DFT results

Q: What does r2SCAN+rVV10 give for the reaction HfCl4 → HfCl3* + Cl* at a full inhibitor layer of 1,3-diisopropylimidazol-2-ylidene (bound by IiPr → IiPr*; 1.3 per nm²), less one molecule per cell, on bare copper(111) (supercell area of 1.48 nm²)?
A: The reacting Hf···Cl separation at the transition state is 3.07 angstrom and the reacting Cl···Cu separation at the transition state is 2.37 angstrom.

Q: What does r2SCAN+rVV10 give for tetrakis(dimethylamido)hafnium adsorbed on a full inhibitor layer of dichlorodimethylsilane (bound by SiMe2Cl2 + H* → SiC2H6Cl* + HCl; 3.3 per nm²), less one molecule per cell, on non-crystalline HfO2 with 6.7 surface OH groups per square nanometer (supercell area of 1.19 nm²) (remark: not checked against measurements; one patch of a glass that a learned potential made)?
A: The non-dissociative adsorption energy (negative if bound) is -0.76 eV.